DFT results

When the francium hafnium telluride Fr₄HfTe₄ (space group I4̄2m) is calculated with PET-MAD-S 1.6+D3(BJ) (machine-learned potential), the bulk elastic modulus is 12 GPa.
When the indium aluminum selenide InAlSe₃ (space group Cc) is calculated with PBEsol, the bulk elastic modulus is 29 GPa.
We ran PBEsol on HfMnAu4 (space group P4/mmm) and found that its bulk elastic modulus is 161 GPa.
We ran MACE-MPA-0 (machine-learned potential) on the hafnium niobium carbide HfNb₂C₃ (space group P3̄m1) and found that its bulk elastic modulus is 310 GPa.